Within DFT-r2SCAN, interstitial H at the coincidence interface of Al3Sc(111) with Ti-terminated TiN(111) (one solute atom per 0.87 nm², matched at 1:4 surface cells, rotated by 0°, TiN strained by -3.4% and -3.4%) (remark: not checked against measurements; an idealized interface, with no sites tried inside the TiN; the conductor would break within itself first) is found to have a free-surface segregation energy (interstitial, bulk Al3Sc reference, solute on the TiN fracture face, negative = binding) of -2.03 eV.
Ti on the B site in cubic boron arsenide (charge-neutral, 1 unpaired spin, Ti relaxed off-center to an interstitial-like position next to a vacancy) was studied in PBEsol (partly with r²SCAN force constants) + T-matrix and Boltzmann transport (remark: the same calculation in r2SCAN missed its lab check; leaves out scattering by the defect's spin or reorientation; rough, as its electronic state depends on the k-points; sensitive to a small gap between the defect's levels), where its defect concentration for a 10% reduction in lattice thermal conductivity at room temperature equals 2.3e+17 per cm³ and its defect concentration for a 50% reduction in lattice thermal conductivity at room temperature equals 2.3e+18 per cm³.
the formation of [GeCl3(OH)3]²⁻ and H⁺ from [GeCl3(OH)2]⁻ and H2O in water was studied in ωB97M-V/C-PCM//B3LYP-D4 with no outer waters and a literature proton hydration energy (remark: the same calculation in ωB97M-V/SMD missed its lab check), where its dissociation constant (pKa, 25 °C) equals 10.5.
The band of the symmetric C-H stretch of CH3 bonded to N (4 modes per cell) at the reacting site after the step O-H* + HfCp(NMe2)3 → O-Hf(C5H5)(NMe2)2* + HNMe2 on hydroxylated α-cristobalite SiO2(101) (single silanols, 4.9 OH/nm²) (supercell cross-section 1.6 nm²) was studied in r²SCAN+rVV10 (remark: not checked against measurements; the product may have lower forms), where its per-cell infrared absorption intensity for light polarized normal to the surface equals 41 km/mol.
scission of surface-bound CHCHCHCCCO into surface-bound CHCHCHCC and CO on Ru(10-11) was studied in RPBE//rev-vdW-DF2 (remark: not checked against measurements), where its reaction energy at infinite separation of the adsorbed species equals -1.04 eV.
a bilayer of α-In2Se3 (fourfold side down) on α-In2Se3 (fourfold side up) in AcBbA CbBaC stacking (site order: bottom to top, uppercase = anion) was studied in r²SCAN+rVV10 (remark: not checked against measurements), where its valence band edge relative to the vacuum level above the top surface (at 0.30 of the distance from Γ to M) equals -6.702 eV, its layer 1 character of the valence-band maximum (bottom layer = 1) equals 50 %, its layer 2 character of the valence-band maximum (bottom layer = 1) equals 50 %, its E_CBM at Γ w.r.t. the vacuum above the top surface equals -5.785 eV, its share of the CBM partial charge density in layer 1 from the bottom equals 50 % and its share of the CBM partial charge density in layer 2 from the bottom equals 50 %.
Within transition-state theory on rev-vdW-DF2//r²SCAN+rVV10, bis(ethylbenzene)molybdenum adsorbed on a full inhibitor layer of (dimethylamino)trimethylsilane (bound by SiMe3(NMe2) + H* → SiC3H9* + C2H7N; 2.7 per nm²) on a-Al2O3 (7.2 OH/nm²) (surface cell area 1.11 nm², p = 10 Pa) (remark: not checked against measurements; crowded by its periodic images; one patch of a glass that a learned potential made; the slab has a lower form; with estimated vibrations) is found to have a log10 of the fractional coverage of physisorbed or chemisorbed intact molecules in equilibrium with the gas at 250 °C, not counting reactions of -8.1.
the gas-phase dissociative ionization e⁻ + AlCl(OEt) → Al(OEt) + Cl⁺ + 2 e⁻ was studied in r²SCAN-D4//ωB97X-D3(BJ) (remark: not checked against measurements), where its thermochemical reaction threshold ΔE(0 K) equals 16.31 eV.
Within r²SCAN+rVV10, polar orthorhombic (Pca21) Hf0.5Zr0.5O2 with Y on 6.25% of the cation sites and Ta on 6.25% of the cation sites (ε_biax = -2%, (001) film, one Hf14Zr14Y2Ta2O64 SQS, monodomain, axes: 1 long, 3 along P (P = 0 in fluorite)) (remark: not checked against measurements) is found to have an effective d33 of a film clamped by its substrate, along the film normal of -2.28 pm/V.
Within LAK on r²SCAN geometries, an O atom (bonded to 2 In and 2 Zn; 3.00 Å from the defect) at an O vacancy (charge 0; the missing O was bonded to 4 Zn; nearest metals Zn at 1.6 Å, Zn at 1.7 Å, Zn at 1.8 Å, Zn at 1.9 Å and Zn at 2.7 Å) in amorphous 1:3:6 indium-gallium-zinc oxide (remark: such values missed their lab check; a learned potential made the glass) is found to have a C_Q (e²qQ/h) of ¹⁷O of 2.35 MHz.
β-Ga2O3 (C2/m) with Sn on 8.33% of the Ga sites (3.2×10²¹ cm⁻³) (periodic array of neutral dopants, site beside 6 O, at the undoped r2SCAN lattice, site symmetry m, no spin-orbit coupling) was studied in DFT-r2SCAN (remark: not checked against measurements), where its computed bandgap of the undoped material equals 2.965 eV.
a supported Mo_6 cluster on bare α-MoO3(010) (minimum-energy configuration found, non-reacted with the surface) was studied in DFT-PBEsol (remark: the same calculation in r2SCAN+rVV10 missed its lab check; an atom lies within the surface; a larger cell may hold a lower, longer shape; a cluster reacted with the surface in this method; the flat form isn't level), where its Eb = [n E_adatom/slab − E_cluster/slab − (n − 1) E_slab]/n equals 0.24 eV, its dissociation energy for loss of one atom as an isolated adatom equals -0.26 eV, its energy per atom above the bulk-metal reference equals 1.03 eV, its cluster binding energy per atom with respect to atoms in vacuum (> 0 if bound) equals 6.09 eV, its energy cost of dividing into two surface-bound clusters with 4 and 2 atoms equals -1.18 eV and its energy cost of dividing into two surface-bound clusters with 3 and 3 atoms equals -1.38 eV.
CaAl2Si2 (P-3m1) (at the r2SCAN equilibrium geometry) was studied in DFT-HSE06 (remark: its Fermi surface is small, so slight doping could change this greatly), where its ⟨vF⟩ equals 3.62 ×10⁵ m/s.
nickel diarsenide (NiAs2) (Pbca) (structure optimized with r2SCAN, axes chosen so that c > b > a) was studied in r²SCAN + SOC + Boltzmann transport with a constant mean free path (remark: the same calculation in r2SCAN missed its lab check; a component's sign depends on the scattering that is assumed), where its ordinary low-field Hall coefficient RH for B ∥ a at 295 K (negative for electrons) equals -9.65 ×10⁻¹⁰ m³/C, its ordinary RH at 295 K (H ∥ b, low-field limit, negative if electron-like) equals 6.55 ×10⁻¹⁰ m³/C, its low-field ordinary Hall coefficient RH at 295 K for B ∥ c equals -8.51 ×10⁻¹⁰ m³/C and its low-field ordinary Hall constant at 295 K, averaged over field directions (positive if hole-like) equals -3.87 ×10⁻¹⁰ m³/C.
Within harmonic transition-state theory on r²SCAN+rVV10//rev-vdW-DF2, the SiN_ads → N_ads + Si_ads step on the Si-terminated NbSi2(10-12) surface (remark: the same calculation in rev-vdW-DF2 missed its lab check on barriers) is found to have a 200 °C forward rate constant, log10(k/s⁻¹) of 1.3, a 300 °C forward rate constant, log10(k/s⁻¹) of 3.3 and a 400 °C forward rate constant, log10(k/s⁻¹) of 4.7.
An O atom (bonded to 2 In and 2 Ga; 3.72 Å from the defect) at interstitial H (charge -1; as a hydroxyl; nearest metals Ga at 2.3 Å, In at 2.5 Å, In at 2.7 Å, In at 2.7 Å and In at 2.9 Å) in amorphous In-Ga mixed oxide with a molar In-to-Ga ratio of 1:1 was studied in DFT-r2SCAN (remark: such values missed their lab check; a learned potential made the glass; metals trap two of the electrons, and in HSE06 such forms are almost never as stable as charge +1), where its C_Q (e²qQ/h) of ¹⁷O equals 2.34 MHz and its electric-field-gradient (EFG) asymmetry η equals 0.56.